First-principles data

Crystal, Symmetry, Functional, Result
Ba₃Sb₂, #122, r²SCAN+rVV10, ⟨q_Bader⟩(Ba) 1.25 e; ⟨q_Bader⟩(Sb) -1.87 e
HgMn4Cl8, C2/m, r²SCAN+U, ⟨q_Bader⟩(Hg) 0.03 e; ⟨q_Bader⟩(Mn) 1.46 e; ⟨q_Bader⟩(Cl) -0.74 e
La₂AgZn₃Sn₄, #115, r2SCAN meta-GGA, ⟨q_Bader⟩(La) 1.51 e; ⟨q_Bader⟩(Ag) -0.48 e; ⟨q_Bader⟩(Zn) -0.13 e; ⟨q_Bader⟩(Sn) -0.54 e
Sr₂BiScO₆, #148, r2SCAN meta-GGA, ⟨q_Bader⟩(Sr) 1.63 e; ⟨q_Bader⟩(Bi) 2.62 e; ⟨q_Bader⟩(Sc) 2.10 e; ⟨q_Bader⟩(O) -1.33 e
Ba₃Pd₂Zn₃, #63, r2SCAN meta-GGA, ⟨q_Bader⟩(Ba) 1.11 e; ⟨q_Bader⟩(Pd) -1.09 e; ⟨q_Bader⟩(Zn) -0.38 e
Sr₄Ca₄Mn₅Fe₃O₂₄, #1, r²SCAN+U, ⟨q_Bader⟩(Sr) 1.62 e; ⟨q_Bader⟩(Ca) 1.62 e; ⟨q_Bader⟩(Mn) 2.01 e; ⟨q_Bader⟩(Fe) 1.97 e; ⟨q_Bader⟩(O) -1.20 e
Ti₂O, #63, r2SCAN meta-GGA, ⟨q_Bader⟩(Ti) 0.73 e; ⟨q_Bader⟩(O) -1.47 e
NaLi₂Sc₃S₆, #12, r2SCAN meta-GGA, ⟨q_Bader⟩(Na) 0.85 e; ⟨q_Bader⟩(Li) 0.91 e; ⟨q_Bader⟩(Sc) 1.88 e; ⟨q_Bader⟩(S) -1.39 e
TaNb₂V, #123, r2SCAN meta-GGA, ⟨q_Bader⟩(Ta) -0.16 e; ⟨q_Bader⟩(Nb) 0.00 e; ⟨q_Bader⟩(V) 0.16 e
Fr2HgPo2, C2/m, r²SCAN+rVV10, ⟨q_Bader⟩(Fr) 0.75 e; ⟨q_Bader⟩(Hg) -0.09 e; ⟨q_Bader⟩(Po) -0.71 e
MgWO₄, #13, r2SCAN meta-GGA, ⟨q_Bader⟩(Mg) 1.78 e; ⟨q_Bader⟩(W) 3.14 e; ⟨q_Bader⟩(O) -1.23 e
Rh2PtIn, I4/mmm, r2SCAN meta-GGA, ⟨q_Bader⟩(Rh) -0.18 e; ⟨q_Bader⟩(Pt) -0.51 e; ⟨q_Bader⟩(In) 0.88 e
Sc₅Ir₂, #15, r2SCAN meta-GGA, ⟨q_Bader⟩(Sc) 1.32 e; ⟨q_Bader⟩(Ir) -3.30 e
Zr₄MnRu₃, #123, r2SCAN meta-GGA, ⟨q_Bader⟩(Zr) 1.40 e; ⟨q_Bader⟩(Mn) -0.83 e; ⟨q_Bader⟩(Ru) -1.58 e
Cr₂VTe₄, #8, r2SCAN meta-GGA, ⟨q_Bader⟩(Cr) 0.98 e; ⟨q_Bader⟩(V) 1.11 e; ⟨q_Bader⟩(Te) -0.77 e
VSbF₅, #15, r²SCAN+U, ⟨q_Bader⟩(V) 1.65 e; ⟨q_Bader⟩(Sb) 2.27 e; ⟨q_Bader⟩(F) -0.78 e
Ba₃Rh₂Sn₂, #57, r2SCAN meta-GGA, ⟨q_Bader⟩(Ba) 1.13 e; ⟨q_Bader⟩(Rh) -1.04 e; ⟨q_Bader⟩(Sn) -0.66 e
Y₂NiGa₃, #156, r2SCAN meta-GGA, ⟨q_Bader⟩(Y) 1.65 e; ⟨q_Bader⟩(Ni) -1.01 e; ⟨q_Bader⟩(Ga) -0.77 e
Ta₄Nb₃Fe, #123, r2SCAN meta-GGA, ⟨q_Bader⟩(Ta) 0.11 e; ⟨q_Bader⟩(Nb) 0.10 e; ⟨q_Bader⟩(Fe) -0.76 e
PdRhO₄, #43, r2SCAN meta-GGA, ⟨q_Bader⟩(Pd) 1.55 e; ⟨q_Bader⟩(Rh) 1.72 e; ⟨q_Bader⟩(O) -0.82 e
Ca₃Pd₃Al, #63, r2SCAN meta-GGA, ⟨q_Bader⟩(Ca) 1.35 e; ⟨q_Bader⟩(Pd) -1.70 e; ⟨q_Bader⟩(Al) 1.07 e
C₈H₆Br₂Cu₂N₄, #14, r²SCAN+rVV10, ⟨q_Bader⟩(Cu) 0.72 e; ⟨q_Bader⟩(C) 0.28 e; ⟨q_Bader⟩(N) -0.76 e; ⟨q_Bader⟩(H) 0.11 e; ⟨q_Bader⟩(Br) -0.63 e
NiIrO₄, #109, r²SCAN+U, ⟨q_Bader⟩(Ni) 1.47 e; ⟨q_Bader⟩(Ir) 2.16 e; ⟨q_Bader⟩(O) -0.91 e
C15H19NO4, P-1, r²SCAN+rVV10, ⟨q_Bader⟩(C) 0.30 e; ⟨q_Bader⟩(H) 0.09 e; ⟨q_Bader⟩(O) -1.23 e; ⟨q_Bader⟩(N) -1.33 e